Calculated properties

| Crystal | Symmetry | Case | Functional | Remark | Result |
|---|---|---|---|---|---|
| YCa₃NP₂ | Immm, No. 71 | ε = +1.5% along [001], all other strain components zero | GW (G0W0@HSE06) | - | theoretical smallest direct gap 1.994 eV |
| Ti3S4Te2 | P-3m1 | - | HSE06 | doubtful: it includes the strain energy of another functional's geometry | formation energy -1.23 eV/atom |
| Sn₂TiZrSe₂ | P4mm, No. 99 | pressurized to 2 GPa | N12 | - | volume 20.0 Å³/atom |
| LiNi2As2 | I4/mmm | - | r2SCAN | - | density of states within about 0.2 eV of the Fermi level 0.543 states/eV per atom |
| GaRu₂V | Pm3̄m, No. 221 | - | r2SCAN | - | density 9.982 g/cm³; mean distance to the nearest neighbour 2.573 Å; lattice constant a 5.989 Å |
| Rh₈Ru | I4/mmm, No. 139 | (001) in-plane biaxial strain of +2%, no out-of-plane cell relaxation | PET-OMAD-S (machine-learned potential) | - | energy relative to the unstrained cell 21.45 meV/atom; mean in-plane stress, positive in tension 12.31 GPa |
| PtNa₂S₂ | Immm, No. 71 | -1.6% [010] uniaxial strain | optPBE-vdW | - | hole mass (harmonic mean over directions) 1.203 m_e; energy relative to the unstrained cell 1.384 meV/atom; uniaxial stress, positive in tension -1.226 GPa |
| Ni₃Pt₂Co | Pmmm, No. 47 | pressurized to 4 GPa | r2SCAN | doubtful: two programs disagree under PBEsol | magnetic moment 0.86 μB/atom |